Bi2InP2Tl3 (C2)
functional: GGA-PBEsol
formation energy: 0.17 eV per atom

Ag2AlInSe4 (I-4)
functional: PET-MAD-S 1.6 (machine-learned potential)
formation energy: -0.64 eV per atom

CoPtW2 (Pmm2)
functional: r2SCAN+rVV10
formation energy: 0.01 eV per atom

Ge4Si3Sn (R3m)
functional: DFT-LDA
remark: doubtful: it includes the strain energy of another functional's geometry
formation energy: 0.06 eV per atom

AlCu2Ta (P4/mmm)
functional: SevenNet-l3i5 (machine-learned potential)
formation energy: -0.07 eV per atom

zircon-type gadolinium(III) arsenate
functional: HSE
formation energy: -2.46 eV per atom

AsIrTe (Pmn2_1)
functional: HSE
formation energy: -0.61 eV per atom

Al2InP2Sb (Cm)
functional: DFT-LDA
formation energy: -0.33 eV per atom

BaBiBrSr (R-3m)
functional: PET-MAD-S 1.6 (machine-learned potential)
formation energy: -1.74 eV per atom

In4AlAs5 (Imm2)
functional: SG4
formation energy: -0.18 eV per atom

Ge2SSe2Te (P3m1)
functional: HSE
remark: doubtful: it includes the strain energy of another functional's geometry
formation energy: -0.05 eV per atom

HfSiZn2 (P4/mmm)
functional: vdW-DF2
formation energy: -0.11 eV per atom

CHfNTi (P-6m2)
functional: PET-MAD-S 1.6 (machine-learned potential)
formation energy: -1.34 eV per atom

In2La2Se3Te (Pm)
functional: r²SCAN
formation energy: -1.52 eV per atom

AgHg2InTe4 (I-42m)
functional: DFT-LDA
formation energy: -0.17 eV per atom

CuNiRu (P4mm)
functional: AM05
remark: doubtful: it includes the strain energy of another functional's geometry
formation energy: 0.24 eV per atom